Simulation summary

YScIn (space group P3m1, no. 156), 2 + 2 superlattice | LAK (remark: doubtful: it includes the strain energy of another functional's geometry) | E$_{f}$ -0.41 eV per atom
Fe$_{2}$PtNi (space group P4/mmm, no. 123) | PET-OMat-S (machine-learned potential) | E$_{f}$ -0.17 eV per atom
TiSnS$_{2}$Se$_{2}$ (space group P3m1, no. 156) | PBE+D3(BJ) | E$_{f}$ -0.83 eV per atom
K$_{2}$SeBr$_{6}$ (space group Fm-3m, no. 225) | PBE | E$_{f}$ -0.99 eV per atom
W$_{6}$ReMo (space group P2/m, no. 10), 2 + 2 superlattice | PET-OMAD-S (machine-learned potential) | E$_{f}$ 0.02 eV per atom
TaWSiGe (space group Pmm2, no. 25), 2 + 2 superlattice | PW91 | E$_{f}$ -0.01 eV per atom
B2 LiMg (space group Pm-3m, no. 221) | vdW-DF | E$_{f}$ -0.08 eV per atom
PdPtGe$_{2}$ (space group Pmc2$_{1}$, no. 26), 1 + 1 superlattice | PBE | E$_{f}$ -0.47 eV per atom